Q: What does r2SCAN meta-GGA give for Sc3Se2 (space group Pnma)?
A: The D(EF) is 0.39 per eV per atom.

Task: estimate the r2SCAN meta-GGA result for BaMgZn2Ga (space group No. 44).
Answer: D(EF) 0.53 per eV per atom

Task: estimate the r2SCAN+rVV10 result for La3SbP (space group No. 62).
Answer: D(EF) 0.51 per eV per atom

Q: What does r2SCAN meta-GGA give for Sr5Pd2 (space group No. 15)?
A: The D(EF) is 0.55 per eV per atom.

Q: What does r2SCAN meta-GGA give for Ba3SrCa4 (space group No. 31)?
A: The D(EF) is 0.40 per eV per atom.

Task: estimate the r2SCAN meta-GGA result for LaNiIr (space group No. 74).
Answer: D(EF) 0.67 per eV per atom

Task: estimate the r2SCAN+rVV10 result for Ca3BiP (space group No. 10).
Answer: D(EF) 0.014 per eV per atom

Q: What does r2SCAN meta-GGA give for Ca4Cu3Ge (space group No. 25)?
A: The D(EF) is 0.51 per eV per atom.

Task: estimate the r2SCAN meta-GGA result for Zn3Al (space group No. 47).
Answer: D(EF) 0.27 per eV per atom

Q: What does r2SCAN meta-GGA give for CrMnB (space group C2/c)?
A: The D(EF) is 0.39 per eV per atom.

Q: What does r2SCAN meta-GGA give for La2Ag3ZnGa4 (space group No. 115)?
A: The D(EF) is 0.46 per eV per atom.

Q: What does r2SCAN meta-GGA give for Pd12Pt3Au (space group No. 123)?
A: The D(EF) is 1.33 per eV per atom.

Q: What does r2SCAN meta-GGA give for Sc2FeAl3 (space group R-3m)?
A: The D(EF) is 0.75 per eV per atom.

Q: What does r2SCAN meta-GGA give for Sc5Al (space group No. 123)?
A: The D(EF) is 0.56 per eV per atom.

Q: What does r2SCAN meta-GGA give for Li3Pd3Al2 (space group No. 160)?
A: The D(EF) is 0.33 per eV per atom.

Task: estimate the r2SCAN meta-GGA result for LaAgGa2 (space group No. 62).
Answer: D(EF) 0.097 per eV per atom